Relaxed structures from a DFT study of these cases:
- tricarbonyl(trimethylenemethane)ruthenium adsorbed on a full inhibitor layer of (dimethylamino)trimethylsilane (bound by SiMe3(NMe2) → SiC3H9* + C2H6N*; 0.8 per nm²) on bare amorphous HfO2
- the reaction Ru(tmm)(CO)3 → Ru(tmm)(CO)2* + CO (Ru(tmm)(CO)3 = tricarbonyl(trimethylenemethane)ruthenium) at a full inhibitor layer of (dimethylamino)trimethylsilane (bound by SiMe3(NMe2) → SiC3H9* + C2H6N*; 0.8 per nm²) on bare amorphous HfO2
- the reaction [C2H6N]* + Ru(tmm)(CO)3 → [C2H6N]Ru(tmm)(CO)2* + CO (Ru(tmm)(CO)3 = tricarbonyl(trimethylenemethane)ruthenium) at a full inhibitor layer of (dimethylamino)trimethylsilane (bound by SiMe3(NMe2) → SiC3H9* + C2H6N*; 0.8 per nm²) on bare amorphous HfO2

They can include metastable forms and reference structures, such as a clean host or a free molecule. Learned potentials proposed many of the starting structures, and made any amorphous part.

A slab (C12H27Hf28NO62RuSi), relaxed in r2SCAN+rVV10 with the first 49 atoms held:
132
Lattice="11.0452 0 0 -0.3012 10.8186 0 0 0 27.5" pbc="T T F"
H 3.936 6.808 6
O 4.147 7.473 6.655
H 0.503 1.544 7.021
H 2.618 3.776 7.005
O 1.034 0.885 7.479
O 1.971 3.436 7.627
H 6.892 8.544 7.691
O 1.544 9.102 7.869
O 9.528 8.735 8.066
Hf 3.057 7.979 8.209
H 4.377 10.627 8.22
O 2.018 6.307 8.3
O 4.565 9.685 8.312
O 6.901 8.257 8.61
Hf -0.088 9.996 8.559
O 10.165 4.413 8.75
Hf 2.333 1.742 8.914
O 4.261 1.958 8.916
Hf 1.026 4.792 8.981
H 6.879 6.044 8.958
O 9.872 0.572 9.287
O 6.962 5.309 9.578
O 7.571 2.533 9.751
Hf 8.725 8.243 9.782
O 1.72 0.124 9.932
Hf 5.617 9.168 10.042
O 1.548 3.061 10.13
Hf 8.717 4.309 10.109
O 3.958 7.954 10.117
Hf 5.618 2.347 10.356
O 9.403 6.454 10.389
O 10.53 9.066 10.431
O 5.564 0.263 10.567
Hf 8.797 1.012 10.78
O 7.66 9.826 10.836
O 0.983 5.385 10.872
O 5.046 4.194 10.951
O 6.887 7.56 10.973
O 9.74 2.813 11.215
Hf 6.206 5.764 11.69
O 1.466 8.172 11.661
Hf 0.733 10.249 11.7
Hf -0.152 6.857 11.828
Hf 0.517 3.438 11.92
O 7.726 4.499 11.956
O 4.279 2.079 12.061
O 6.846 1.814 12.203
Hf 3.387 7.977 12.179
O 5.192 9.052 12.168
O 9.933 0.164 12.271
O 4.163 6.108 12.309
O 0.966 1.486 12.355
O 2.821 10.179 12.487
Hf 5.118 0.27 12.622
O 10.318 5.041 12.604
Hf 4.017 3.98 12.741
Hf 7.386 8.723 12.747
O 9.399 8.073 12.838
O 2.074 3.971 13.151
O 6.756 6.879 13.412
Hf 7.503 3.089 13.621
O 5.763 4.383 13.648
O 6.693 10.454 13.558
O 0.469 9.921 13.729
O 0.461 6.843 13.928
Hf 10.732 1.024 14
O -0.085 3.128 14.197
O 3.1 8.115 14.272
O 8.757 1.64 14.367
O 4.491 0.096 14.503
Hf 10.389 5.165 14.591
O 8.387 4.73 14.686
Hf 10.289 8.55 14.789
O 3.83 2.683 14.918
O 7.892 8.663 14.948
Hf 2.272 10.1 14.891
O 1.488 1.221 15.076
Hf 1.901 3.241 15.052
O 3.485 5.148 15.059
O 6.377 2.524 15.214
Hf 7.582 6.558 15.192
Hf 7.63 10.778 15.271
O 9.667 10.427 15.43
Hf 2.156 6.754 15.46
Hf 5.163 4.212 15.683
O 9.57 6.787 15.68
O 0.959 4.958 15.794
O 1.013 8.599 15.827
Hf 4.85 1.091 16.182
O 6.232 5.768 16.33
O 6.5 0.076 16.594
O 3.007 10.797 16.677
H 4.637 7.766 17.03
O 8.806 1.6 17.319
O 1.999 2.936 17.401
O 4.878 2.97 17.381
N 2.749 6.916 17.406
C 3.908 7.673 17.839
C 9.667 1.601 18.079
C 1.28 2.414 18.147
H 0.865 6.287 18.092
H 10.672 9.748 18.104
H 1.385 10.284 18.135
H 3.635 8.69 18.158
H 7.634 3.728 18.447
C 1.729 6.867 18.43
C 0.416 10.274 18.626
H 4.419 7.176 18.679
H 1.372 7.873 18.7
H 6.683 5.131 18.921
Si 5.31 3.073 18.989
H 6.483 0.885 19.148
C 6.87 4.079 19.145
H 4.749 0.663 19.324
Ru 0.093 1.512 19.278
H 3.579 4.774 19.358
H 2.103 6.396 19.353
C 5.583 1.323 19.585
C 3.925 3.901 19.918
C 0.312 10.461 20.037
H 3.068 3.24 20.07
H 9.216 10.108 20.066
H 2.596 0.502 20.191
H 7.278 4.012 20.157
C 10.66 2.975 20.443
C 10.029 10.648 20.536
C 1.597 0.511 20.607
H 5.684 1.3 20.674
H 4.259 4.242 20.901
O 10.377 3.832 21.143
H 10.193 0.09 21.578
H 1.511 0.788 21.651

A slab (C12H27Hf28NO62RuSi), relaxed in r2SCAN+rVV10 with the first 49 atoms held:
132
Lattice="11.0452 0 0 -0.3012 10.8186 0 0 0 27.5" pbc="T T F"
H 3.936 6.808 6
O 4.147 7.473 6.655
H 0.503 1.544 7.021
H 2.618 3.776 7.005
O 1.034 0.885 7.479
O 1.971 3.436 7.627
H 6.892 8.544 7.691
O 1.544 9.102 7.869
O 9.528 8.735 8.066
Hf 3.057 7.979 8.209
H 4.377 10.627 8.22
O 2.018 6.307 8.3
O 4.565 9.685 8.312
O 6.901 8.257 8.61
Hf -0.088 9.996 8.559
O 10.165 4.413 8.75
Hf 2.333 1.742 8.914
O 4.261 1.958 8.916
Hf 1.026 4.792 8.981
H 6.879 6.044 8.958
O 9.872 0.572 9.287
O 6.962 5.309 9.578
O 7.571 2.533 9.751
Hf 8.725 8.243 9.782
O 1.72 0.124 9.932
Hf 5.617 9.168 10.042
O 1.548 3.061 10.13
Hf 8.717 4.309 10.109
O 3.958 7.954 10.117
Hf 5.618 2.347 10.356
O 9.403 6.454 10.389
O 10.53 9.066 10.431
O 5.564 0.263 10.567
Hf 8.797 1.012 10.78
O 7.66 9.826 10.836
O 0.983 5.385 10.872
O 5.046 4.194 10.951
O 6.887 7.56 10.973
O 9.74 2.813 11.215
Hf 6.206 5.764 11.69
O 1.466 8.172 11.661
Hf 0.733 10.249 11.7
Hf -0.152 6.857 11.828
Hf 0.517 3.438 11.92
O 7.726 4.499 11.956
O 4.279 2.079 12.061
O 6.846 1.814 12.203
Hf 3.387 7.977 12.179
O 5.192 9.052 12.168
O 9.914 0.171 12.282
O 0.954 1.486 12.339
O 4.16 6.11 12.31
O 2.822 10.191 12.496
Hf 5.112 0.267 12.617
O 10.324 5.043 12.609
Hf 4.013 3.967 12.746
Hf 7.391 8.716 12.739
O 9.399 8.073 12.837
O 2.066 3.997 13.162
O 6.762 6.878 13.412
O 6.697 10.448 13.544
Hf 7.489 3.102 13.629
O 5.761 4.404 13.64
O 0.462 9.923 13.721
O 0.466 6.853 13.932
Hf 10.724 1.028 13.995
O -0.081 3.126 14.205
O 3.101 8.126 14.266
O 8.737 1.652 14.409
O 4.525 0.111 14.513
Hf 10.409 5.172 14.597
O 8.406 4.727 14.678
O 3.831 2.729 14.839
Hf 10.294 8.559 14.796
Hf 2.28 10.12 14.891
O 1.51 1.211 15.015
O 7.896 8.658 14.95
Hf 1.897 3.238 15.057
O 3.488 5.208 15.117
O 6.363 2.579 15.245
Hf 7.604 6.554 15.186
Hf 7.629 10.756 15.251
O 9.662 10.448 15.414
Hf 2.158 6.79 15.478
Hf 5.156 4.256 15.687
O 9.584 6.785 15.677
O 0.97 4.958 15.815
O 1.01 8.631 15.817
Hf 4.861 1.134 16.176
O 6.274 5.764 16.342
O 6.564 0.187 16.629
O 3.318 0.023 16.663
H 4.779 7.578 16.95
O 1.69 2.626 17.342
O 4.71 3.025 17.346
N 2.781 7.103 17.396
H 9.212 2.934 17.654
C 4.058 7.683 17.762
H 8.238 1.405 17.956
C 1.012 1.929 17.975
H 3.959 8.753 17.996
O 9.918 9.144 18.041
H 0.811 6.949 18.123
C 9.004 2.091 18.304
C 1.78 7.373 18.406
C 10.226 10.183 18.399
H 1.639 8.456 18.548
H 4.489 7.181 18.645
H 7.179 3.963 18.85
H 2.961 4.832 18.926
Si 4.817 3.218 19.006
H 6.09 5.329 19.07
Ru 10.844 1.115 19.153
H 5.928 1.021 19.323
H 4.171 0.852 19.376
C 6.285 4.299 19.378
H 2.064 6.938 19.376
H 10.538 3.931 19.494
C 3.283 4.065 19.64
C 5.007 1.49 19.683
C 9.191 2.242 19.714
H 2.447 3.384 19.808
C 10.295 3.065 20.099
H 8.29 0.319 20.159
C 1.1 0.535 20.44
H 6.506 4.301 20.449
C 9.031 1.043 20.476
H 3.498 4.566 20.588
H 5.036 1.485 20.776
H 10.56 3.128 21.147
O 1.865 0.222 21.228
H 9.264 1.06 21.533

A slab (C12H27Hf28NO62RuSi), relaxed in r2SCAN+rVV10 with the first 49 atoms held:
132
Lattice="11.0452 0 0 -0.3012 10.8186 0 0 0 27.5" pbc="T T F"
H 3.936 6.808 6
O 4.147 7.473 6.655
H 0.503 1.544 7.021
H 2.618 3.776 7.005
O 1.034 0.885 7.479
O 1.971 3.436 7.627
H 6.892 8.544 7.691
O 1.544 9.102 7.869
O 9.528 8.735 8.066
Hf 3.057 7.979 8.209
H 4.377 10.627 8.22
O 2.018 6.307 8.3
O 4.565 9.685 8.312
O 6.901 8.257 8.61
Hf -0.088 9.996 8.559
O 10.165 4.413 8.75
Hf 2.333 1.742 8.914
O 4.261 1.958 8.916
Hf 1.026 4.792 8.981
H 6.879 6.044 8.958
O 9.872 0.572 9.287
O 6.962 5.309 9.578
O 7.571 2.533 9.751
Hf 8.725 8.243 9.782
O 1.72 0.124 9.932
Hf 5.617 9.168 10.042
O 1.548 3.061 10.13
Hf 8.717 4.309 10.109
O 3.958 7.954 10.117
Hf 5.618 2.347 10.356
O 9.403 6.454 10.389
O 10.53 9.066 10.431
O 5.564 0.263 10.567
Hf 8.797 1.012 10.78
O 7.66 9.826 10.836
O 0.983 5.385 10.872
O 5.046 4.194 10.951
O 6.887 7.56 10.973
O 9.74 2.813 11.215
Hf 6.206 5.764 11.69
O 1.466 8.172 11.661
Hf 0.733 10.249 11.7
Hf -0.152 6.857 11.828
Hf 0.517 3.438 11.92
O 7.726 4.499 11.956
O 4.279 2.079 12.061
O 6.846 1.814 12.203
Hf 3.387 7.977 12.179
O 5.192 9.052 12.168
O 9.916 0.167 12.284
O 4.158 6.109 12.301
O 0.954 1.48 12.352
O 2.818 10.186 12.5
Hf 5.12 0.272 12.621
O 10.323 5.04 12.607
Hf 4.013 3.988 12.741
Hf 7.392 8.714 12.741
O 9.402 8.071 12.84
O 2.071 3.945 13.152
O 6.755 6.874 13.412
O 6.703 10.448 13.54
Hf 7.501 3.092 13.625
O 5.764 4.387 13.64
O 0.467 9.919 13.729
O 0.465 6.845 13.926
Hf 10.726 1.024 14.004
O 10.956 3.126 14.205
O 3.111 8.113 14.264
O 8.748 1.638 14.414
O 4.527 0.075 14.511
Hf 10.397 5.165 14.595
O 8.394 4.729 14.68
Hf 10.305 8.544 14.799
O 3.825 2.664 14.944
O 7.887 8.649 14.948
Hf 2.281 10.104 14.885
O 3.486 5.132 15.002
O 1.483 1.212 15.072
Hf 1.898 3.231 15.063
O 6.366 2.552 15.207
Hf 7.585 6.549 15.192
Hf 7.633 10.745 15.254
Hf 2.178 6.75 15.448
O 9.668 10.424 15.434
Hf 5.156 4.22 15.682
O 9.575 6.783 15.678
O 0.975 4.967 15.793
O 1.032 8.598 15.827
Hf 4.858 1.104 16.179
O 6.24 5.761 16.337
O 6.573 0.168 16.625
O 3.011 10.812 16.661
H 4.602 7.974 16.853
O 1.99 2.93 17.395
O 4.879 2.974 17.372
N 2.854 6.914 17.362
H 10.653 0.396 17.597
C 3.959 7.787 17.718
H 7.806 2.664 18.127
H 3.607 8.762 18.083
H 1.131 6.047 18.194
H 1.477 10.281 18.336
C 1.584 2.464 18.378
H 7.495 4.374 18.454
C 1.931 6.743 18.464
H 4.592 7.335 18.496
C 10.367 0.501 18.637
H 9.338 0.779 18.835
C 7.32 3.359 18.819
H 1.461 7.696 18.755
Si 5.5 2.985 18.923
H 5.883 0.541 19.103
H 4.766 5.271 19.41
H 2.439 6.341 19.353
C 1.117 10.367 19.357
H 4.194 0.929 19.459
C 5.227 1.265 19.598
C -0.275 10.551 19.618
H 7.803 3.267 19.794
Ru 0.803 1.65 19.871
H 3.518 4.122 19.888
C 4.596 4.298 19.879
H 1.73 9.914 20.127
C 10.76 3.14 20.411
H 5.441 1.227 20.669
O 10.133 4.029 20.761
H 4.937 4.357 20.915
C 10.737 0.04 20.975
H 9.713 0.304 21.212
C 2.158 1.925 21.207
H -0.038 10.398 21.77
O 2.958 2.051 22.013

A slab (C5H21Hf28NO59Si), relaxed in r2SCAN+rVV10 with the first 49 atoms held:
115
Lattice="11.0452 0 0 -0.3012 10.8186 0 0 0 27.5" pbc="T T F"
H 3.936 6.808 6
O 4.147 7.473 6.655
H 0.503 1.544 7.021
H 2.618 3.776 7.005
O 1.034 0.885 7.479
O 1.971 3.436 7.627
H 6.892 8.544 7.691
O 1.544 9.102 7.869
O 9.528 8.735 8.066
Hf 3.057 7.979 8.209
H 4.377 10.627 8.22
O 2.018 6.307 8.3
O 4.565 9.685 8.312
O 6.901 8.257 8.61
Hf -0.088 9.996 8.559
O 10.165 4.413 8.75
Hf 2.333 1.742 8.914
O 4.261 1.958 8.916
Hf 1.026 4.792 8.981
H 6.879 6.044 8.958
O 9.872 0.572 9.287
O 6.962 5.309 9.578
O 7.571 2.533 9.751
Hf 8.725 8.243 9.782
O 1.72 0.124 9.932
Hf 5.617 9.168 10.042
O 1.548 3.061 10.13
Hf 8.717 4.309 10.109
O 3.958 7.954 10.117
Hf 5.618 2.347 10.356
O 9.403 6.454 10.389
O 10.53 9.066 10.431
O 5.564 0.263 10.567
Hf 8.797 1.012 10.78
O 7.66 9.826 10.836
O 0.983 5.385 10.872
O 5.046 4.194 10.951
O 6.887 7.56 10.973
O 9.74 2.813 11.215
Hf 6.206 5.764 11.69
O 1.466 8.172 11.661
Hf 0.733 10.249 11.7
Hf -0.152 6.857 11.828
Hf 0.517 3.438 11.92
O 7.726 4.499 11.956
O 4.279 2.079 12.061
O 6.846 1.814 12.203
Hf 3.387 7.977 12.179
O 5.192 9.052 12.168
O 9.928 0.183 12.284
O 4.165 6.112 12.323
O 0.97 1.494 12.36
O 2.822 10.188 12.476
Hf 5.109 0.265 12.611
O 10.319 5.045 12.605
Hf 7.388 8.717 12.74
Hf 4.018 3.954 12.757
O 9.401 8.085 12.828
O 2.062 4.027 13.16
O 6.762 6.879 13.412
O 6.699 10.452 13.544
Hf 7.488 3.101 13.628
O 5.765 4.405 13.654
O 0.471 9.945 13.733
O 0.456 6.86 13.928
Hf 10.734 1.04 14.011
O -0.073 3.141 14.196
O 3.095 8.13 14.268
O 8.745 1.656 14.407
O 4.513 0.083 14.499
Hf 10.4 5.179 14.594
O 8.4 4.73 14.673
O 3.831 2.739 14.753
Hf 10.288 8.56 14.786
O 7.9 8.656 14.941
Hf 2.272 10.124 14.909
Hf 1.907 3.269 15.039
O 1.501 1.25 15.082
O 6.354 2.558 15.249
O 3.47 5.179 15.162
Hf 7.592 6.548 15.19
Hf 7.643 10.751 15.252
O 9.67 10.443 15.428
Hf 2.158 6.805 15.486
Hf 5.151 4.236 15.699
O 9.574 6.792 15.675
O 0.964 4.978 15.813
O 1.001 8.625 15.82
Hf 4.899 1.102 16.148
O 6.262 5.75 16.342
O 6.566 0.14 16.616
O 3.326 0.031 16.658
H 4.766 7.757 16.78
O 4.649 2.951 17.31
H 1.843 1.997 17.446
N 2.84 7.153 17.373
H 1.678 3.816 17.583
C 4.1 7.828 17.642
H 3.939 8.891 17.859
C 1.955 2.882 18.091
H 0.92 6.906 18.201
C 1.87 7.405 18.421
H 4.631 7.379 18.495
H 1.665 8.48 18.528
Si 3.718 2.979 18.704
H 1.218 2.764 18.889
H 3.782 5.405 18.894
H 3.898 0.56 19.18
H 2.222 7.026 19.392
C 4.047 4.583 19.565
C 4.163 1.48 19.708
H 5.1 4.685 19.837
H 5.232 1.457 19.935
H 3.451 4.686 20.475
H 3.623 1.479 20.659

A slab (C5H21Hf28NO59Si), relaxed in r2SCAN+rVV10 with the first 49 atoms held:
115
Lattice="11.0452 0 0 -0.3012 10.8186 0 0 0 27.5" pbc="T T F"
H 3.936 6.808 6
O 4.147 7.473 6.655
H 0.503 1.544 7.021
H 2.618 3.776 7.005
O 1.034 0.885 7.479
O 1.971 3.436 7.627
H 6.892 8.544 7.691
O 1.544 9.102 7.869
O 9.528 8.735 8.066
Hf 3.057 7.979 8.209
H 4.377 10.627 8.22
O 2.018 6.307 8.3
O 4.565 9.685 8.312
O 6.901 8.257 8.61
Hf -0.088 9.996 8.559
O 10.165 4.413 8.75
Hf 2.333 1.742 8.914
O 4.261 1.958 8.916
Hf 1.026 4.792 8.981
H 6.879 6.044 8.958
O 9.872 0.572 9.287
O 6.962 5.309 9.578
O 7.571 2.533 9.751
Hf 8.725 8.243 9.782
O 1.72 0.124 9.932
Hf 5.617 9.168 10.042
O 1.548 3.061 10.13
Hf 8.717 4.309 10.109
O 3.958 7.954 10.117
Hf 5.618 2.347 10.356
O 9.403 6.454 10.389
O 10.53 9.066 10.431
O 5.564 0.263 10.567
Hf 8.797 1.012 10.78
O 7.66 9.826 10.836
O 0.983 5.385 10.872
O 5.046 4.194 10.951
O 6.887 7.56 10.973
O 9.74 2.813 11.215
Hf 6.206 5.764 11.69
O 1.466 8.172 11.661
Hf 0.733 10.249 11.7
Hf -0.152 6.857 11.828
Hf 0.517 3.438 11.92
O 7.726 4.499 11.956
O 4.279 2.079 12.061
O 6.846 1.814 12.203
Hf 3.387 7.977 12.179
O 5.192 9.052 12.168
O 9.927 0.183 12.285
O 4.165 6.112 12.325
O 0.97 1.495 12.361
O 2.821 10.188 12.477
Hf 5.11 0.266 12.609
O 10.322 5.044 12.608
Hf 7.388 8.717 12.74
Hf 4.017 3.955 12.757
O 9.4 8.084 12.827
O 2.062 4.028 13.162
O 6.762 6.879 13.412
O 6.699 10.452 13.544
Hf 7.487 3.102 13.628
O 5.764 4.406 13.655
O 0.469 9.945 13.732
O 0.456 6.861 13.928
Hf 10.733 1.041 14.011
O -0.071 3.141 14.205
O 3.093 8.128 14.267
O 8.743 1.657 14.406
O 4.513 0.082 14.497
Hf 10.403 5.179 14.597
O 3.832 2.739 14.748
O 8.402 4.73 14.672
Hf 10.286 8.561 14.784
O 7.901 8.656 14.94
Hf 2.271 10.126 14.907
Hf 1.908 3.271 15.041
O 1.506 1.247 15.078
O 3.469 5.179 15.174
Hf 7.593 6.547 15.19
O 6.353 2.559 15.251
Hf 7.643 10.751 15.251
O 9.669 10.444 15.427
Hf 2.158 6.81 15.49
Hf 5.15 4.234 15.703
O 9.574 6.793 15.676
O 0.966 4.981 15.817
O 0.999 8.628 15.819
Hf 4.899 1.099 16.144
O 6.267 5.744 16.344
O 6.566 0.139 16.614
O 3.328 0.027 16.658
H 4.796 7.727 16.776
O 4.632 2.948 17.308
H 1.862 1.93 17.378
N 2.85 7.192 17.368
H 1.589 3.728 17.612
C 4.131 7.825 17.636
H 4.004 8.895 17.846
C 1.925 2.786 18.066
H 0.928 7 18.203
C 1.885 7.493 18.408
H 4.643 7.363 18.493
H 1.694 8.574 18.477
Si 3.681 2.959 18.688
H 3.622 5.387 18.836
H 1.203 2.577 18.86
H 3.998 0.559 19.183
H 2.236 7.143 19.391
C 3.931 4.591 19.523
C 4.174 1.495 19.722
H 4.979 4.75 19.785
H 5.228 1.543 20.003
H 3.336 4.681 20.434
H 3.585 1.458 20.642

A slab (C12H27Hf28NO62RuSi), relaxed in r2SCAN+rVV10 with the first 49 atoms held:
132
Lattice="11.0452 0 0 -0.3012 10.8186 0 0 0 27.5" pbc="T T F"
H 3.936 6.808 6
O 4.147 7.473 6.655
H 0.503 1.544 7.021
H 2.618 3.776 7.005
O 1.034 0.885 7.479
O 1.971 3.436 7.627
H 6.892 8.544 7.691
O 1.544 9.102 7.869
O 9.528 8.735 8.066
Hf 3.057 7.979 8.209
H 4.377 10.627 8.22
O 2.018 6.307 8.3
O 4.565 9.685 8.312
O 6.901 8.257 8.61
Hf -0.088 9.996 8.559
O 10.165 4.413 8.75
Hf 2.333 1.742 8.914
O 4.261 1.958 8.916
Hf 1.026 4.792 8.981
H 6.879 6.044 8.958
O 9.872 0.572 9.287
O 6.962 5.309 9.578
O 7.571 2.533 9.751
Hf 8.725 8.243 9.782
O 1.72 0.124 9.932
Hf 5.617 9.168 10.042
O 1.548 3.061 10.13
Hf 8.717 4.309 10.109
O 3.958 7.954 10.117
Hf 5.618 2.347 10.356
O 9.403 6.454 10.389
O 10.53 9.066 10.431
O 5.564 0.263 10.567
Hf 8.797 1.012 10.78
O 7.66 9.826 10.836
O 0.983 5.385 10.872
O 5.046 4.194 10.951
O 6.887 7.56 10.973
O 9.74 2.813 11.215
Hf 6.206 5.764 11.69
O 1.466 8.172 11.661
Hf 0.733 10.249 11.7
Hf -0.152 6.857 11.828
Hf 0.517 3.438 11.92
O 7.726 4.499 11.956
O 4.279 2.079 12.061
O 6.846 1.814 12.203
Hf 3.387 7.977 12.179
O 5.192 9.052 12.168
O 9.972 0.175 12.239
O 0.997 1.504 12.349
O 4.176 6.104 12.337
O 2.826 10.18 12.486
Hf 5.123 0.264 12.628
O 10.3 5.034 12.585
Hf 4.006 3.948 12.733
O 9.386 8.099 12.806
Hf 7.369 8.719 12.783
O 2.064 4.031 13.171
O 6.772 6.863 13.456
Hf 7.477 3.11 13.61
O 6.69 10.468 13.606
O 5.726 4.338 13.681
O 0.467 9.931 13.718
O 0.438 6.859 13.895
Hf 10.75 1.045 13.969
O -0.07 3.14 14.2
O 8.767 1.672 14.276
O 3.068 8.098 14.252
O 4.495 0.015 14.516
Hf 10.364 5.176 14.569
O 8.367 4.724 14.704
Hf 10.237 8.56 14.745
O 3.806 2.655 14.797
O 7.907 8.688 14.946
Hf 2.232 10.09 14.893
O 1.498 1.229 15.06
Hf 1.892 3.273 15.057
Hf 7.962 0.031 15.318
O 6.38 2.438 15.27
O 3.415 5.095 15.272
Hf 7.567 6.555 15.285
O 9.663 10.473 15.359
Hf 2.112 6.801 15.476
O 9.576 6.79 15.621
Hf 5.115 4.125 15.716
O 0.915 5.006 15.791
O 0.956 8.605 15.797
Hf 4.822 1.03 16.168
O 6.205 5.618 16.31
H 4.748 7.562 16.472
O 6.489 0.028 16.711
O 2.968 10.802 16.683
C 8.595 1.997 16.837
H 1.735 1.994 17.25
O 8.941 2.954 17.329
N 2.843 7.279 17.315
O 4.598 2.837 17.384
H 1.448 3.817 17.394
C 4.205 7.772 17.397
O 7.764 7.297 17.621
H 4.222 8.856 17.558
C 1.789 2.895 17.882
C 7.565 8.404 17.928
H 4.774 7.294 18.21
C 9.183 10.568 18.225
H 1.014 7.384 18.344
O 10.311 10.781 18.321
C 2.033 7.775 18.409
H 1.971 8.872 18.394
Ru 7.358 10.152 18.467
Si 3.495 3.066 18.632
H 3.547 5.514 18.553
H 1.042 2.715 18.66
H 6.378 1.759 19.226
H 4.656 10.45 19.228
C 3.792 4.76 19.309
H 2.45 7.464 19.379
H 3.253 0.792 19.565
H 4.835 4.888 19.61
C 7.158 1.167 19.692
C 5.494 9.962 19.703
C 3.563 1.764 19.954
H 8.021 1.712 20.055
H 5.318 8.956 20.061
H 3.163 4.952 20.183
C 6.538 10.731 20.289
H 4.517 1.661 20.469
C 7.703 9.937 20.603
H 2.818 2.057 20.702
H 7.554 8.929 20.97
H 8.592 10.439 20.966

A slab (C11H27Hf28NO61RuSi), relaxed in r2SCAN+rVV10 with the first 49 atoms held:
130
Lattice="11.0452 0 0 -0.3012 10.8186 0 0 0 27.5" pbc="T T F"
H 3.936 6.808 6
O 4.147 7.473 6.655
H 0.503 1.544 7.021
H 2.618 3.776 7.005
O 1.034 0.885 7.479
O 1.971 3.436 7.627
H 6.892 8.544 7.691
O 1.544 9.102 7.869
O 9.528 8.735 8.066
Hf 3.057 7.979 8.209
H 4.377 10.627 8.22
O 2.018 6.307 8.3
O 4.565 9.685 8.312
O 6.901 8.257 8.61
Hf -0.088 9.996 8.559
O 10.165 4.413 8.75
Hf 2.333 1.742 8.914
O 4.261 1.958 8.916
Hf 1.026 4.792 8.981
H 6.879 6.044 8.958
O 9.872 0.572 9.287
O 6.962 5.309 9.578
O 7.571 2.533 9.751
Hf 8.725 8.243 9.782
O 1.72 0.124 9.932
Hf 5.617 9.168 10.042
O 1.548 3.061 10.13
Hf 8.717 4.309 10.109
O 3.958 7.954 10.117
Hf 5.618 2.347 10.356
O 9.403 6.454 10.389
O 10.53 9.066 10.431
O 5.564 0.263 10.567
Hf 8.797 1.012 10.78
O 7.66 9.826 10.836
O 0.983 5.385 10.872
O 5.046 4.194 10.951
O 6.887 7.56 10.973
O 9.74 2.813 11.215
Hf 6.206 5.764 11.69
O 1.466 8.172 11.661
Hf 0.733 10.249 11.7
Hf -0.152 6.857 11.828
Hf 0.517 3.438 11.92
O 7.726 4.499 11.956
O 4.279 2.079 12.061
O 6.846 1.814 12.203
Hf 3.387 7.977 12.179
O 5.192 9.052 12.168
O 9.931 0.181 12.272
O 0.973 1.492 12.35
O 4.167 6.106 12.326
O 2.825 10.184 12.486
Hf 5.119 0.264 12.62
O 10.298 5.039 12.585
Hf 4.01 3.964 12.736
O 9.4 8.092 12.806
Hf 7.378 8.709 12.759
O 2.064 3.997 13.156
O 6.775 6.859 13.446
Hf 7.474 3.099 13.644
O 6.694 10.456 13.572
O 5.736 4.357 13.668
O 0.479 9.934 13.716
O 0.454 6.851 13.894
Hf 10.729 1.04 13.992
O 10.952 3.138 14.183
O 3.096 8.108 14.26
O 8.736 1.654 14.425
O 4.512 0.033 14.512
Hf 10.354 5.17 14.564
O 8.355 4.732 14.714
Hf 10.279 8.544 14.743
O 3.801 2.655 14.85
O 7.895 8.669 14.917
Hf 2.25 10.101 14.888
Hf 1.88 3.265 15.045
O 1.48 1.238 15.065
O 3.429 5.105 15.143
O 6.347 2.52 15.272
Hf 7.566 6.573 15.278
O 9.674 10.423 15.346
Hf 7.655 10.762 15.283
Hf 2.131 6.778 15.447
O 9.583 6.79 15.623
Hf 5.122 4.182 15.715
O 0.922 5 15.764
O 1.001 8.605 15.795
Hf 4.808 1.103 16.144
O 6.17 5.715 16.323
O 3.27 0.028 16.665
O 6.502 0.124 16.656
H 4.681 7.769 16.777
H 1.762 2.207 17.315
O 4.643 2.901 17.399
H 1.742 4.057 17.385
N 2.782 7.071 17.36
O 7.817 7.541 17.6
C 3.995 7.827 17.626
H 3.769 8.885 17.81
C 9.456 0.412 17.947
C 1.896 3.118 17.925
C 7.738 8.677 17.85
O 10.494 0.909 17.971
H 0.877 6.718 18.175
C 1.792 7.278 18.398
Ru 7.485 10.443 18.354
H 4.54 7.435 18.499
H 1.518 8.34 18.488
H 1.08 3.078 18.65
Si 3.591 3.071 18.695
H 3.935 5.48 18.858
H 6.277 1.846 19.225
H 3.319 0.697 19.317
H 4.849 10.376 19.346
H 2.159 6.936 19.376
C 7.161 1.366 19.624
C 4.041 4.646 19.555
C 5.785 10.001 19.735
C 3.568 1.617 19.853
H 7.974 2.024 19.909
H 5.075 4.617 19.908
H 5.772 8.985 20.11
C 7.066 0.086 20.244
H 4.47 1.467 20.442
H 3.393 4.837 20.414
C 8.047 10.278 20.454
H 2.748 1.804 20.555
H 9.188 0.081 20.74
H 8.07 9.262 20.828
